Task: estimate the BEEF-vdW on rescaled rev-vdW-DF2 geometries result for one molybdenum atom incorporated on the iridium sublattice of IrAl at 2.3 Å below the Al/Ir-terminated (110) face (remark: the same calculation in rev-vdW-DF2 missed its lab check on pure metals).
Answer: Mo-for-Ir substitution energy vs. solid molybdenum and iridium 2.38 eV and segregation energy ΔE_seg referenced to a like site 4.4 Å beneath the surface (negative values favour this site) 0.27 eV

Task: estimate the r²SCAN+rVV10 on rescaled rev-vdW-DF2 geometries result for Ni-doped Mo(110) (one substitutional dopant, site 4.4 Å below the surface) (remark: the same calculation in rev-vdW-DF2 missed its lab check on pure metals).
Answer: E_f(Ni_Mo) referenced to solid Mo and FM bulk Ni 1.01 eV